Formula  Symmetry  System  Theory  Result
BaNi2P2  I4/mmm  spin-orbit: if heavy  r2SCAN  r2SCAN logarithmically averaged phonon energy ħω_log, with the spin-orbit coupling correction if any 15.3 meV; clean-limit λ$_{L}$ (r2SCAN, SOC-corrected where applicable) 51 nm; intrinsic coherence length ξ$_{0}$ (r²SCAN, SOC-corrected where applicable) 124 nm; superconducting gap variation across the Fermi surface (r2SCAN, SOC-corrected where applicable) 50 %; product λ⟨ω²⟩ of EPC constant and mean square phonon frequency in r2SCAN, with any SOC correction 283 meV²
CoBe$_{4}$Si  No. 216  spin-orbit: if heavy  r2SCAN  r2SCAN logarithmically averaged phonon energy ħω_log, with the spin-orbit coupling correction if any 34.5 meV; clean-limit λ$_{L}$ (r2SCAN, SOC-corrected where applicable) 48 nm; intrinsic coherence length ξ$_{0}$ (r²SCAN, SOC-corrected where applicable) 4717 nm; product λ⟨ω²⟩ of EPC constant and mean square phonon frequency in r2SCAN, with any SOC correction 721 meV²
Ca$_{3}$ZnAl$_{2}$Si$_{3}$  No. 189  spin-orbit: if heavy  r2SCAN  r2SCAN logarithmically averaged phonon energy ħω_log, with the spin-orbit coupling correction if any 13.1 meV; clean-limit λ$_{L}$ (r2SCAN, SOC-corrected where applicable) 70 nm; intrinsic coherence length ξ$_{0}$ (r²SCAN, SOC-corrected where applicable) 438 nm; superconducting gap variation across the Fermi surface (r2SCAN, SOC-corrected where applicable) 55 %; product λ⟨ω²⟩ of EPC constant and mean square phonon frequency in r2SCAN, with any SOC correction 182 meV²
LaAg3Zn2  P6/mmm  spin-orbit: if heavy  r2SCAN  r2SCAN logarithmically averaged phonon energy ħω_log, with the spin-orbit coupling correction if any 8.5 meV; clean-limit λ$_{L}$ (r2SCAN, SOC-corrected where applicable) 51 nm; intrinsic coherence length ξ$_{0}$ (r²SCAN, SOC-corrected where applicable) 642 nm; λ × mean-squared phonon energy 57 meV²
Tc7C  R-3  spin-orbit: if heavy  r2SCAN  r2SCAN logarithmically averaged phonon energy ħω_log, with the spin-orbit coupling correction if any 16.9 meV; clean-limit λ$_{L}$ (r2SCAN, SOC-corrected where applicable) 61 nm; intrinsic coherence length ξ$_{0}$ (r²SCAN, SOC-corrected where applicable) 8 nm; superconducting gap variation across the Fermi surface (r2SCAN, SOC-corrected where applicable) 16 %; product λ⟨ω²⟩ of EPC constant and mean square phonon frequency in r2SCAN, with any SOC correction 635 meV²
Ag$_{3}$Ga$_{2}$Al$_{4}$  No. 164  spin-orbit: if heavy  r2SCAN  r2SCAN logarithmically averaged phonon energy ħω_log, with the spin-orbit coupling correction if any 14.8 meV; clean-limit λ$_{L}$ (r2SCAN, SOC-corrected where applicable) 32 nm; intrinsic coherence length ξ$_{0}$ (r²SCAN, SOC-corrected where applicable) 1892 nm; product λ⟨ω²⟩ of EPC constant and mean square phonon frequency in r2SCAN, with any SOC correction 174 meV²
Mg$_{6}$B$_{2}$N  No. 187  spin-orbit: if heavy  r2SCAN  r2SCAN logarithmically averaged phonon energy ħω_log, with the spin-orbit coupling correction if any 40.9 meV; clean-limit λ$_{L}$ (r2SCAN, SOC-corrected where applicable) 62 nm; intrinsic coherence length ξ$_{0}$ (r²SCAN, SOC-corrected where applicable) 91 nm; superconducting gap variation across the Fermi surface (r2SCAN, SOC-corrected where applicable) 376 %; product λ⟨ω²⟩ of EPC constant and mean square phonon frequency in r2SCAN, with any SOC correction 1456 meV²
Tc5Si3  P63/mcm  spin-orbit: if heavy  r2SCAN  r2SCAN logarithmically averaged phonon energy ħω_log, with the spin-orbit coupling correction if any 22.2 meV; clean-limit λ$_{L}$ (r2SCAN, SOC-corrected where applicable) 68 nm; intrinsic coherence length ξ$_{0}$ (r²SCAN, SOC-corrected where applicable) 248 nm; superconducting gap variation across the Fermi surface (r2SCAN, SOC-corrected where applicable) 73 %; product λ⟨ω²⟩ of EPC constant and mean square phonon frequency in r2SCAN, with any SOC correction 302 meV²
BaMgZn$_{4}$  No. 191  spin-orbit: if heavy  r2SCAN  r2SCAN logarithmically averaged phonon energy ħω_log, with the spin-orbit coupling correction if any 10.4 meV; clean-limit λ$_{L}$ (r2SCAN, SOC-corrected where applicable) 46 nm; intrinsic coherence length ξ$_{0}$ (r²SCAN, SOC-corrected where applicable) 1567 nm; product λ⟨ω²⟩ of EPC constant and mean square phonon frequency in r2SCAN, with any SOC correction 78 meV²; depairing current density J$_{d}$ of the defect-free crystal 3 MA/cm²
BaCaSi$_{4}$  No. 119  spin-orbit: if heavy  r2SCAN  r2SCAN logarithmically averaged phonon energy ħω_log, with the spin-orbit coupling correction if any 19.8 meV; clean-limit λ$_{L}$ (r2SCAN, SOC-corrected where applicable) 68 nm; intrinsic coherence length ξ$_{0}$ (r²SCAN, SOC-corrected where applicable) 876 nm; product λ⟨ω²⟩ of EPC constant and mean square phonon frequency in r2SCAN, with any SOC correction 265 meV²
L12 TiAl3  Pm-3m  spin-orbit: if heavy  r2SCAN  r2SCAN logarithmically averaged phonon energy ħω_log, with the spin-orbit coupling correction if any 28.7 meV; product λ⟨ω²⟩ of EPC constant and mean square phonon frequency in r2SCAN, with any SOC correction 323 meV²
Y$_{3}$InN$_{2}$  No. 194  spin-orbit: if heavy  r2SCAN  r2SCAN logarithmically averaged phonon energy ħω_log, with the spin-orbit coupling correction if any 10.8 meV; clean-limit λ$_{L}$ (r2SCAN, SOC-corrected where applicable) 63 nm; intrinsic coherence length ξ$_{0}$ (r²SCAN, SOC-corrected where applicable) 458 nm; superconducting gap variation across the Fermi surface (r2SCAN, SOC-corrected where applicable) 239 %; product λ⟨ω²⟩ of EPC constant and mean square phonon frequency in r2SCAN, with any SOC correction 253 meV²